With RPBE//rev-vdW-DF2, we obtain for *CH₂NH → *CH₂N + *H on the Al/Ni-terminated NiAl(110) facet (remark: not checked against measurements) a reaction energy relative to isolated adsorbed species, without coadsorbate interactions of -0.25 eV.